Computed values

Calculations on rock-salt YN (-0.75% uniaxial strain along [001]) with MACE-MPA-0 (machine-learned potential) yield an E_strain of 0.725 meV/atom and a σ (uniaxial, tension positive) of -2.107 GPa.

With vdW-DF-cx, we obtain for H4FeO2Cl2 (C2/m) (+1.5% uniaxial strain along [001]) (remark: doubtful) an E_strain of 0.339 meV/atom.

With r²SCAN, we obtain for chalcopyrite AgInS2 (I-42d) (+2.25% biaxial strain in the (001) plane, other dimensions held) an E_strain of 8.883 meV/atom and an average in-plane stress (tensile positive) of 2.503 GPa.

With r2SCAN+rVV10, we obtain for Te2Se (P63mc) (+3% uniaxial strain along [0001], other dimensions held) an E_strain of 2.248 meV/atom and a σ (uniaxial, tension positive) of 0.769 GPa.

Calculations on Au6LaSi2 (P4/mmm) (+1.6% biaxial strain in the (001) plane) with r2SCAN+rVV10 (remark: doubtful) yield an E_strain of 1.241 meV/atom.

With HSE03, we obtain for PbPd2Sc2 (P4/mbm) (+3% biaxial strain in the (110) plane) (remark: doubtful) an E_strain of 14.59 meV/atom.

With optPBE-vdW, we obtain for In8NAs7 (R3) (+1.5% shear strain between [1-100] and [0001]) an E_strain of 0.419 meV/atom and a shear stress of 0.348 GPa.

Calculations on In2O3 (C2/m) (+3% biaxial strain in the (001) plane, other dimensions held) with MACE-MPA-0 (machine-learned potential) yield an E_strain of 16.10 meV/atom and an average in-plane stress (tensile positive) of 4.418 GPa.

Calculations on monoclinic AlNbO4 (C2/m) (+0.8% uniaxial strain along [010]) with PET-OMat-S (machine-learned potential) yield an E_strain of 0.562 meV/atom and a σ (uniaxial, tension positive) of 1.752 GPa.

With MACE-MPA-0+D3(BJ) (machine-learned potential), we obtain for In4P2BiSb (Pmm2) (-1.5% uniaxial strain along [100], other dimensions held) an E_strain of 1.569 meV/atom and a σ (uniaxial, tension positive) of -1.093 GPa.

With PBEsol, we obtain for 27H-SiC (+1% biaxial strain in the (0001) plane, other dimensions held) (remark: doubtful: two programs disagree under PBEsol) an E_strain of 3.841 meV/atom.

With PET-OMat-S (machine-learned potential), we obtain for AgCu2La8 (C2/m) (-2.4% biaxial strain in the (010) plane) an E_strain of 6.005 meV/atom and an average in-plane stress (tensile positive) of -1.315 GPa.

With r2SCAN+D3(BJ), we obtain for InSiTe3 (P-31m) (+0.5% biaxial strain in the (0001) plane) an E_strain of 0.493 meV/atom and an average in-plane stress (tensile positive) of 0.506 GPa.

Calculations on W3V4 (I4/mmm) (+2.4% shear strain between [110] and [001]) with PET-OMat-S (machine-learned potential) yield an E_strain of 1.027 meV/atom and a shear stress of 0.933 GPa.

Calculations on AlCuZr (Imma) (-1.5% uniaxial strain along [010]) with EAM (force field) yield an E_strain of 1.017 meV/atom and a σ (uniaxial, tension positive) of -1.320 GPa.

Calculations on HfGa2MgO6 (R3) (-1.5% uniaxial strain along [0001]) with PBEsol yield an E_strain of 1.700 meV/atom and a σ (uniaxial, tension positive) of -3.205 GPa.

With PBEsol, we obtain for In5AgLa (P4/mmm) (-2.25% biaxial strain in the (001) plane) an E_strain of 6.016 meV/atom and an average in-plane stress (tensile positive) of -1.802 GPa.

Calculations on Pt2RhFe5 (I4/mmm) (+2% biaxial strain in the (001) plane, other dimensions held) with PBEsol (remark: doubtful) yield an E_strain of 11.74 meV/atom.

Calculations on zircon-type LuVO4 (I41/amd) (-3% biaxial strain in the (001) plane) with PBEsol yield an E_strain of 21.89 meV/atom and an average in-plane stress (tensile positive) of -9.345 GPa.

Calculations on stannite-type ZnCu2SiTe4 (-1.5% uniaxial strain along [110]) with PBEsol yield an E_strain of 1.496 meV/atom and a σ (uniaxial, tension positive) of -1.075 GPa.

Calculations on C18H4Cl4As4S4 (P-1) (+3% uniaxial strain along [001]) with rVV10 yield an E_strain of 1.279 meV/atom and a σ (uniaxial, tension positive) of 0.940 GPa.

With r²SCAN, we obtain for K2CsAsO4 (I-42m) (-0.5% uniaxial strain along [110]) an E_strain of 0.022 meV/atom and a σ (uniaxial, tension positive) of -0.073 GPa.

With PET-OMat-S (machine-learned potential), we obtain for Al4GaY2Si (Amm2) (+0.75% biaxial strain in the (001) plane) an E_strain of 0.627 meV/atom and an average in-plane stress (tensile positive) of 0.783 GPa.

With PBEsol, we obtain for Ba6SiGeO2 (I-42m) (+3% uniaxial strain along [110]) an E_strain of 4.355 meV/atom and a σ (uniaxial, tension positive) of 1.603 GPa.

With PET-OMat-S (machine-learned potential), we obtain for CuAg9 (C2/m) (+2% uniaxial strain along [001], other dimensions held) an E_strain of 2.441 meV/atom and a σ (uniaxial, tension positive) of 2.149 GPa.

Calculations on SnNi2Co2U (Imm2) (+1.2% biaxial strain in the (100) plane) with PBEsol yield an E_strain of 2.999 meV/atom and an average in-plane stress (tensile positive) of 2.909 GPa.

With PBEsol, we obtain for K2S3 (Cmc21) (+1.6% uniaxial strain along [100]) an E_strain of 0.587 meV/atom and a σ (uniaxial, tension positive) of 0.494 GPa.

Calculations on ZnMgO2 (I-42d) (-0.75% biaxial strain in the (001) plane) with rigid-ion Morse (force field) yield an E_strain of 0.298 meV/atom and an average in-plane stress (tensile positive) of -0.547 GPa.

With r²SCAN, we obtain for Ru4Si3Ge (R3) (+2.4% uniaxial strain along [1-100]) an E_strain of 6.334 meV/atom and a σ (uniaxial, tension positive) of 6.230 GPa.

Calculations on Sn4Ge4SeSTe6 (P-1) (+2.4% biaxial strain in the (001) plane) with PBEsol yield an E_strain of 9.980 meV/atom and an average in-plane stress (tensile positive) of 2.454 GPa.

With r²SCAN, we obtain for Ca3GeO (Imma) (+0.75% uniaxial strain along [010]) an E_strain of 0.434 meV/atom and a σ (uniaxial, tension positive) of 0.888 GPa.

Calculations on Al5CuRu4 (P4/mmm) (-1.5% uniaxial strain along [100]) with PET-OMAD-S (machine-learned potential) yield an E_strain of 1.721 meV/atom and a σ (uniaxial, tension positive) of -2.854 GPa.